| Compound | Space group | Functional | Result |
|---|---|---|---|
| Y3MgAg3In2 | Amm2, orthorhombic | r2SCAN meta-GGA | electrons per atom (filled shells, In 5p) 2.7; band centre from the Fermi level (filled shells, In 5p) -2.29 eV |
| C18H20O4 | P-1, triclinic | r²SCAN+rVV10 | electrons per atom (filled shells, C 2p) 2.8; band centre from the valence band top (filled shells, C 2p) -4.54 eV; electrons per atom (filled shells, H 1s) 0.7; band centre from the valence band top (filled shells, H 1s) -5.17 eV; electrons per atom (filled shells, O 2p) 4.4; band centre from the valence band top (filled shells, O 2p) -3.41 eV |
| Ag4Zn8Al | Pmm2, orthorhombic | r2SCAN meta-GGA | electrons per atom (filled shells, Ag 4d) 9.8; band centre from the Fermi level (filled shells, Ag 4d) -5.49 eV; electrons per atom (filled shells, Zn 3d) 10; band centre from the Fermi level (filled shells, Zn 3d) -7.83 eV; electrons per atom (filled shells, Al 3p) 2.8; band centre from the Fermi level (filled shells, Al 3p) -3.51 eV |
| La5AgSn2 | I4/mmm, tetragonal | r2SCAN meta-GGA | electrons per atom (filled shells, Sn 5s) 1.4; band centre from the Fermi level (filled shells, Sn 5s) -7.07 eV; electrons per atom (filled shells, Sn 5p) 2.9; band centre from the Fermi level (filled shells, Sn 5p) -1.73 eV |